DFT results

Mn5Fe2Ni7 (space group P4/mmm) by HSE06 → net magnetization 2.39 μB per atom
Ge6Si5C3 (space group Cm, No. 8), at p = 2 GPa by BEEF-vdW → electronic density of states near the Fermi level (within about 0.4 eV) 0.060 states/eV per atom